crystal	space group	method	directionally averaged hole effective mass (harmonic mean) [mₑ]	Hill shear modulus [GPa]	aggregate Young's modulus Y (VRH) [GPa]	elastic constant C11 [GPa]	elastic constant C12 [GPa]	elastic constant C13 [GPa]
rhombohedral MnPtBr6	R-3	PBEsol	1.004	18.15	45.60	47.50	11.90	27.61